Relaxed structures from a DFT study of P on Se's site in ZnSe (F-43m)

They can include metastable forms, forms that only their symmetry keeps from distorting, and reference structures, such as a clean host or a free molecule. Many lattices were held, and may come from another functional. Learned potentials proposed many of the starting structures, and made any amorphous part.

A supercell with the defect (1 P, 31 Se and 32 Zn atoms, charge -1), relaxed in HSE06:
64
Lattice="0 11.333 0 -11.333 0 0 0 0 11.333" pbc="T T T"
Zn -5.662 0.005 0.009
Zn -0.004 0.017 0.002
Zn -8.52 2.833 0.002
Zn -5.651 5.664 0.004
Zn -8.507 8.493 0.008
Zn -2.834 8.479 0.002
Zn -2.74 2.927 0.092
Zn -0.094 5.572 0.094
Se -9.919 1.421 1.429
Se -4.243 1.425 1.398
P -1.417 4.249 1.417
Se -7.083 4.251 1.416
Se -9.921 7.08 1.402
Se -4.246 7.081 1.43
Se -7.082 9.917 1.416
Se -1.416 9.917 1.416
Zn -0.092 2.926 2.74
Zn -2.74 5.575 2.74
Zn -8.506 0.005 2.829
Zn -2.833 0.02 2.832
Zn -5.647 2.835 2.833
Zn -8.52 5.665 2.834
Zn -5.662 8.493 2.829
Zn -0.002 8.481 2.833
Se -7.08 1.419 4.247
Se -1.398 1.424 4.242
Se -9.92 4.237 4.247
Se -4.242 4.269 4.243
Se -7.083 7.083 4.249
Se -1.429 7.082 4.244
Se -9.916 9.917 4.249
Se -4.248 9.919 4.248
Zn -2.832 2.834 5.647
Zn -0.004 5.664 5.65
Zn -5.665 0.001 5.665
Zn -0.009 0.004 5.662
Zn -8.506 2.837 5.662
Zn -5.662 5.658 5.662
Zn -8.504 8.495 5.666
Zn -2.829 8.493 5.662
Se -9.916 1.417 7.083
Se -4.248 1.419 7.08
Se -7.082 4.251 7.082
Se -1.416 4.25 7.082
Se -9.917 7.083 7.082
Se -4.249 7.083 7.083
Se -7.082 9.917 7.082
Se -1.416 9.917 7.082
Zn -8.504 0.001 8.504
Zn -2.829 0.004 8.506
Zn -5.663 2.837 8.506
Zn -0.002 2.833 8.519
Zn -8.507 5.658 8.507
Zn -2.835 5.663 8.519
Zn -5.665 8.496 8.504
Zn -0.009 8.492 8.507
Se -7.083 1.417 9.916
Se -1.43 1.422 9.918
Se -4.247 4.237 9.92
Se -9.921 4.265 9.92
Se -7.082 7.083 9.917
Se -1.403 7.078 9.92
Se -9.917 9.917 9.917
Se -4.249 9.916 9.916

A supercell with the defect (1 P, 31 Se and 32 Zn atoms, charge -1), relaxed in PBEsol:
64
Lattice="0 11.333 0 -11.333 0 0 0 0 11.333" pbc="T T T"
Zn -5.661 0.005 0.011
Zn -0.004 0.017 0.002
Zn -8.518 2.832 0.001
Zn -5.652 5.664 0.003
Zn -8.509 8.49 0.012
Zn -2.835 8.481 0.002
Zn -2.738 2.929 0.093
Zn -0.098 5.568 0.099
Se -9.921 1.424 1.428
Se -4.238 1.429 1.396
P -1.419 4.248 1.419
Se -7.082 4.251 1.416
Se -9.925 7.076 1.403
Se -4.243 7.079 1.43
Se -7.082 9.917 1.415
Se -1.416 9.918 1.415
Zn -0.093 2.929 2.737
Zn -2.738 5.574 2.737
Zn -8.507 0.005 2.828
Zn -2.833 0.02 2.832
Zn -5.647 2.834 2.833
Zn -8.519 5.665 2.835
Zn -5.662 8.493 2.829
Zn -0.002 8.483 2.835
Se -7.08 1.42 4.246
Se -1.395 1.429 4.237
Se -9.922 4.237 4.243
Se -4.237 4.27 4.237
Se -7.082 7.083 4.249
Se -1.429 7.079 4.241
Se -9.916 9.918 4.249
Se -4.246 9.921 4.246
Zn -2.832 2.833 5.646
Zn -5.666 0.001 5.666
Zn -0.011 0.005 5.662
Zn -8.507 2.838 5.662
Zn -5.661 5.655 5.661
Zn -0.004 5.665 5.651
Zn -8.505 8.495 5.667
Zn -2.829 8.493 5.661
Se -9.916 1.418 7.082
Se -4.246 1.42 7.079
Se -7.082 4.251 7.082
Se -1.416 4.251 7.082
Se -9.917 7.083 7.083
Se -4.248 7.083 7.082
Se -7.082 9.917 7.082
Se -1.416 9.917 7.082
Zn -8.505 0 8.505
Zn -2.829 0.005 8.506
Zn -5.662 2.838 8.507
Zn -0.001 2.832 8.517
Zn -8.509 5.655 8.509
Zn -2.836 5.664 8.518
Zn -5.666 8.495 8.505
Zn -0.012 8.49 8.51
Se -7.082 1.418 9.916
Se -1.43 1.425 9.92
Se -4.243 4.237 9.922
Se -9.925 4.264 9.924
Se -7.083 7.083 9.917
Se -1.404 7.074 9.925
Se -9.917 9.916 9.917
Se -4.249 9.918 9.916

A supercell with the defect (1 P, 31 Se and 32 Zn atoms, charge -1), relaxed in RPBE:
64
Lattice="0 11.333 0 -11.333 0 0 0 0 11.333" pbc="T T T"
Zn -5.663 0.003 0.01
Zn -0.003 0.018 0.003
Zn -8.52 2.833 0.001
Zn -5.65 5.664 0.004
Zn -8.509 8.491 0.011
Zn -2.835 8.479 0.002
Zn -2.737 2.93 0.094
Zn -0.1 5.566 0.1
Se -9.92 1.424 1.432
Se -4.238 1.428 1.392
P -1.419 4.248 1.419
Se -7.083 4.251 1.416
Se -9.924 7.074 1.399
Se -4.244 7.08 1.433
Se -7.083 9.917 1.416
Se -1.415 9.917 1.415
Zn -0.094 2.93 2.736
Zn -2.737 5.573 2.736
Zn -8.505 0.005 2.831
Zn -2.83 0.024 2.83
Zn -5.642 2.837 2.83
Zn -8.52 5.664 2.835
Zn -5.662 8.495 2.832
Zn -0.001 8.48 2.834
Se -7.075 1.423 4.243
Se -1.392 1.428 4.239
Se -9.921 4.234 4.243
Se -4.238 4.275 4.239
Se -7.083 7.084 4.249
Se -1.432 7.08 4.243
Se -9.916 9.917 4.249
Se -4.244 9.925 4.244
Zn -2.831 2.836 5.643
Zn -0.004 5.664 5.65
Zn -5.665 0.002 5.665
Zn -0.01 0.003 5.664
Zn -8.505 2.835 5.662
Zn -5.664 5.657 5.664
Zn -8.505 8.495 5.667
Zn -2.831 8.495 5.662
Se -9.916 1.418 7.083
Se -4.245 1.422 7.075
Se -7.083 4.25 7.083
Se -1.416 4.251 7.082
Se -9.918 7.082 7.083
Se -4.249 7.084 7.083
Se -7.082 9.918 7.082
Se -1.416 9.916 7.083
Zn -8.505 -0.001 8.505
Zn -2.832 0.005 8.505
Zn -5.663 2.834 8.505
Zn -0.003 2.832 8.519
Zn -8.509 5.656 8.508
Zn -2.837 5.662 8.52
Zn -5.667 8.495 8.505
Zn -0.012 8.489 8.51
Se -7.083 1.417 9.916
Se -1.433 1.424 9.92
Se -4.245 4.233 9.921
Se -9.926 4.267 9.924
Se -7.083 7.082 9.917
Se -1.402 7.072 9.925
Se -9.918 9.917 9.917
Se -4.249 9.917 9.916
